DFT results

Al1 Au2 Zr1 (P6₃/mmc) (biaxial ε_∥ = -2.4%, (0001) plane) was studied in SOGGA, where its cell volume per atom equals 17.5 A^3/atom.
Ge2 Si1 Sn3 (P3m1) was studied in DFT (r2SCAN), where its density of states within about 0.4 eV of the Fermi energy equals 0.119 states/eV per atom.
Within PBEsol+DMFT, Mo3 Ni2 O8 (P6₃mc) (remark: doubtful: a label or description may not fit the structure that was computed) is found to have a largest long-lived d-shell local moment in the paramagnetic state of 1.871 μB and a maximum short-time (τ = 0) d-shell moment of 1.921 μB.
C3 Ge3 Si4 (Cm) (at 16 gigapascals) was studied in PET-OMAD-S (machine-learned potential), where its cell volume per atom equals 12.7 A^3/atom.
Mg1 Pt1 Si1 (Pnma) was studied in MS2 (remark: doubtful: it includes the strain energy of another functional's geometry), where its heat of formation equals -0.63 eV atom⁻¹.
Within DFT (LDA), Mo1 P1 (P6₃/mmc) is found to have a density of states within about 0.4 eV of the Fermi energy of 0.425 states/eV per atom.
Within hybrid DFT (HSE06), NaCrTe2 (R-3m) is found to have a heat of formation of -0.59 eV atom⁻¹.
Within DFT (LDA), Cr1 Mo2 N2 Si1 (P4mm) (remark: doubtful: it includes the strain energy of another functional's geometry) is found to have a heat of formation of -0.63 eV atom⁻¹.
Al1 Cr1 Fe2 (F4̄3m) was studied in r²SCAN-L, where its heat of formation equals -0.02 eV atom⁻¹.
Within DFT-PBEsol, Co5 Fe1 Ga2 (I4/mmm) is found to have a heat of formation of -0.13 eV atom⁻¹.
C7H4Br2S (P21/m) was studied in r²SCAN+D3(BJ), where its theoretical smallest valence-to-conduction band gap at the same k-point equals 1.466 eV.
Within HSE12s, Al23 V4 (P6₃/mmc) is found to have a cell volume per atom of 15.7 A^3/atom.